First-principles data

PBEsol on HSE06 geometries run on monoclinic HfO2, Hg dopant on a Hf site, charge -1, spin 1/2, about C1 symmetry, nucleus: O with 3 Hf at 2.05 to 2.14 Å, 2.67 Å from the atom with the most spin finished: isotropic ¹⁷O HFCC = -2.57 MHz, A_dip(¹⁷O) (A∥ = A_iso + 2A_dip) = -5.35 MHz, ¹⁷O quadrupolar coupling constant C_Q = -0.42 MHz, net unpaired spin inside the atomic Voronoi polyhedron = 0.034 electrons
DFT-HSE06 run on α-Al2O3, Ru dopant on an Al site, charge 0, spin 1/2, about C3 symmetry, nucleus: O with 3 Al at 1.82 to 1.96 Å and 1 Ru at 2.01 Å, 2.01 Å from the atom with the most spin, mean of 3 alike finished: isotropic ¹⁷O HFCC = -2.88 MHz, A_dip(¹⁷O) (A∥ = A_iso + 2A_dip) = -5.16 MHz, ¹⁷O quadrupolar coupling constant C_Q = -3.00 MHz, electric field gradient asymmetry parameter = 0.87, net unpaired spin inside the atomic Voronoi polyhedron = 0.028 electrons, PAW-sphere p spin population of the atom = 0.014 electrons